Calculated properties

Ga3Al6Sb5As4 in Imm2 by r2SCAN+rVV10 → formation energy -0.4 eV per atom
HfNi₂Zn in Fm3̄m, No. 225 by DFT-r2SCAN → formation energy -0.4 eV per atom
Al₂TeO₆ in P4₂/mnm, No. 136 by DFT-r2SCAN → formation energy -2.4 eV per atom
Fe₅NiB₂ in Amm2, No. 38 by DFT-r2SCAN → formation energy -0.1 eV per atom
YScO₃ in P6₃cm, No. 185 by DFT-r2SCAN → formation energy -3.8 eV per atom
V5Ge3 in I4/mcm by DFT-r2SCAN → formation energy -0.4 eV per atom [experimental value: formation enthalpy -331.8 kJ/mol (tetragonal, 298 K)]
Be₂(BO₃)(OH)·H₂O in P1, No. 1 by r2SCAN+rVV10 → formation energy -2.2 eV per atom
Bi₄Ge₃O₁₂ in I4̄3d, No. 220 by DFT-HSE06 → formation energy -1.5 eV per atom
Tl4CaO3 in C2/m by DFT-r2SCAN → formation energy -1.2 eV per atom
ScVO₄ in P2/c, No. 13 by DFT-r2SCAN → formation energy -3.1 eV per atom
BeGeN2 in I-42d by DFT-HSE06 → formation energy -0.7 eV per atom
TlCuO in I4̄m2, No. 119 by r2SCAN+U → formation energy -0.6 eV per atom
YbCo₂Al₉ in P6/mmm, No. 191 by DFT-r2SCAN → formation energy -0.4 eV per atom
Li₅CaLaTe₂ in P4/nmm, No. 129, treated as non-magnetic by DFT-r2SCAN → formation energy -0.8 eV per atom
NiCmO₃ in Pnma, No. 62 by DFT-r2SCAN → formation energy -2.4 eV per atom
K₂IrVO₆ in Fm3̄m, No. 225 by DFT-r2SCAN → formation energy -1.8 eV per atom
KCu₃AuTe₂ in P4/nmm, No. 129 by DFT-r2SCAN → formation energy -0.4 eV per atom
Mg₁₂S₂₃ in P3, No. 143 by DFT-HSE06 → formation energy -1.0 eV per atom
Ba₄Ga₂Bi₃P₃ in Ama2, No. 40 by r2SCAN+rVV10 → formation energy -0.9 eV per atom
KGeB₃ in R3̄m, No. 166 by DFT-r2SCAN → formation energy -0.1 eV per atom
SiS₂ in P2₁/c, No. 14 by r2SCAN+rVV10 → formation energy -0.8 eV per atom [experimental value: SiS2 (Ibam): formation enthalpy -250.6 kJ/mol (298 K)]
Mn₂TiO₆ in P1, No. 1 by DFT-r2SCAN → formation energy -2.4 eV per atom
high-pressure orthorhombic WO₂ by DFT-HSE06 → formation energy -1.9 eV per atom [experimental value: WO2 (P21/c): formation enthalpy -570 kJ/mol (298 K)]
(BF₃)(SOClF)(CF₄)₂ in P1, No. 1 by r2SCAN+D4 → formation energy -2.0 eV per atom
Mo₄Al₃Ge₅ in P1, No. 1 by DFT-r2SCAN → formation energy -0.2 eV per atom
Cu₂NiTiO₄ in C2/m, No. 12 by r2SCAN+U → formation energy -1.8 eV per atom
YBi₂O₄I in P4/mmm, No. 123 by DFT-HSE06 → formation energy -1.9 eV per atom
SiB₃ in Imma, No. 74 by DFT-HSE06 → formation energy 0.0 eV per atom
Cu12Ti4SiO16 in I23 by DFT-HSE06 → formation energy -1.6 eV per atom
HfTi₃Ir₄GeSb₃ in P4̄3m, No. 215 by DFT-r2SCAN → formation energy -0.9 eV per atom
Li₅Al₁₀Nb₃V₂N₂₀ in P2₁/m, No. 11 by DFT-r2SCAN → formation energy -1.3 eV per atom
ZrI₂ in R3̄m, No. 166 by r2SCAN+rVV10 → formation energy -1.0 eV per atom [experimental value: ZrI2 (phase not stated): formation enthalpy -259.41 kJ/mol (298 K)]